formula & space group & case & theory & remark & result & experimental value \\
\hline
ordered SnSi$_{1.5}$Ge$_{1.5}$C & P1, triclinic & In incorporated on the Sn sublattice (InSn) (site 1 of 2), sublattice concentration 1/6 & r2SCAN+SOC & - & density of electronic states g(E) within roughly 0.4 eV on either side of the Fermi level 0.088 states/eV per atom & - \\
GeSi$_3$TaW & P4mm, tetragonal & - & DFT (PBEsol) & - & density of electronic states g(E) within roughly 0.4 eV on either side of the Fermi level 0.237 states/eV per atom & - \\
Al$_8$CoCu$_2$Ru & I4/mmm, tetragonal & - & LDA (VWN) & - & density of electronic states g(E) within roughly 0.4 eV on either side of the Fermi level 0.506 states/eV per atom & - \\
S$_2$Sb$_2$SnTe$_2$ & R$\bar{3}$m, rhombohedral & - & DFT (PBEsol) & doubtful: the average over energy may be far from the value at the Fermi level itself, and can even change the other way & density of electronic states g(E) within roughly 0.4 eV on either side of the Fermi level 0.337 states/eV per atom & - \\
NbS$_4$W & - & atomically thin sheet & r2SCAN meta-GGA & - & density of electronic states g(E) within roughly 0.4 eV on either side of the Fermi level 0.405 states/eV per atom & - \\
Hf2TaNbC4 & P2/m & B substituting for C (next to 3 Hf, 1 Nb and 2 Ta), 25% B & DFT (PBEsol) & - & density of electronic states g(E) within roughly 0.4 eV on either side of the Fermi level 0.264 states/eV per atom & - \\
ordered Cd$_{0.2}$Mg$_{0.8}$Se$_{0.2}$Te$_{0.8}$ & R$\bar{3}$m, rhombohedral & neutral interstitial Li atom (Li$_{i}$), calculated in a cell of 30 atoms & rev-vdW-DF2 & - & density of electronic states g(E) within roughly 0.4 eV on either side of the Fermi level 0.070 states/eV per atom & - \\
IrMo$_6$Pt & Pm$\bar{3}$, cubic & Pb incorporated on the Pt sublattice (PbPt), sublattice concentration 1/4 & r2SCAN meta-GGA & doubtful: the average over energy may be far from the value at the Fermi level itself, and can even change the other way & density of electronic states g(E) within roughly 0.4 eV on either side of the Fermi level 0.987 states/eV per atom & - \\
PbSiGe2 & Pmn21 & Bi substituting for Pb, 12.5% Bi & DFT (PBE) & - & density of electronic states g(E) within roughly 0.4 eV on either side of the Fermi level 0.191 states/eV per atom & - \\
ordered Mo$_{0.5}$W$_{0.5}$Te$_2$ & - & atomically thin sheet & DFT (PBEsol) & - & density of electronic states g(E) within roughly 0.4 eV on either side of the Fermi level 0.251 states/eV per atom; mixing energy relative to isostructural MoTe$_2$ and WTe$_2$ sheets -0.314 meV/atom & - \\
Au2InGa2 & P63/mmc & Cd substituting for In, 1 in 6 & PBE+D3 & - & density of electronic states g(E) within roughly 0.4 eV on either side of the Fermi level 0.340 states/eV per atom & - \\
ordered SnS$_{0.5}$Se$_{0.5}$Te & P3m1, trigonal & Bi incorporated on the Te sublattice (BiTe) (site 1 of 2), sublattice concentration 1/8 & r2SCAN+rVV10 & - & density of electronic states g(E) within roughly 0.4 eV on either side of the Fermi level 0.318 states/eV per atom & - \\
CaIrO$_3$ & Cmcm, orthorhombic & - & DFT (PBE) & - & density of electronic states g(E) within roughly 0.4 eV on either side of the Fermi level 0.451 states/eV per atom; spin polarisation near the Fermi level -19.58 %; largest on-site spin moment 0.338 μ_B & - \\
SnGe & F-43m & - & DFT (PBE) & - & density of electronic states g(E) within roughly 0.4 eV on either side of the Fermi level 0.075 states/eV per atom & - \\
ordered Sn$_{0.125}$Ge$_{0.75}$Si$_{0.125}$ & P3m1, trigonal & - & DFT-LDA & - & density of electronic states g(E) within roughly 0.4 eV on either side of the Fermi level 0.089 states/eV per atom & - \\
CaCu5-type Co$_5$Y & - & - & DFT-LDA & - & density of electronic states g(E) within roughly 0.4 eV on either side of the Fermi level 1.573 states/eV per atom; spin polarisation near the Fermi level -56.72 %; largest on-site spin moment 1.411 μ_B & ordered moment = 1.74 μB (CaCu5 type, for Co, neutron diffraction) \\